| Formula | System | Functional | Remark | E_vac(P+ face) − E_vac(P− face) [eV] |
|---|---|---|---|---|
| isolated GaN(0001) slab of 10 cation planes built from the P6_3mc wurtzite phase | 2×2 cell, with 3 × (F⁻ added on the positive face and H⁺ added on the negative face) per 35 Å² cell | PBEsol on r2SCAN+rVV10 geometries | not checked against measurements; sensitive to the arrangement of H | 3.73 |
| a free-standing (001) film of 6 cation layers cut from polar orthorhombic (Pca21) HfO2 | polar axis c, at +3% biaxial strain, with 1 × (OH⁻ added on the positive face and H⁺ added on the negative face) per 28 Å² cell | HSE06 on r2SCAN+rVV10 geometries | not checked against measurements; sensitive to the arrangement of H | 0.60 |
| slab model of the orthorhombic Pca21 ZrO2 (111) surface (free-standing, 5 cation layers) | polar axis c, with 2 × (O replaced by 2 F) on each face per 46 Å² cell | PBEsol on r2SCAN+rVV10 geometries | not checked against measurements; it may have no barrier to the lower form; only metastable | -1.18 |
| slab model of the orthorhombic Pca21 Hf0.5Zr0.5O2 (011) surface (free-standing, 6 cation layers) | polar axis c, Hf and Zr in alternate planes, bare | r2SCAN+rVV10 | not checked against measurements; it may have no barrier to the lower form; only metastable | -0.68 |
| a free-standing (0001) film of 10 cation layers cut from wurtzite (P63mc) AlN | bare | PBEsol on r2SCAN+rVV10 geometries | not checked against measurements; unsure, as the film's gap is nearly or fully closed in r2SCAN+rVV10 | -2.28 |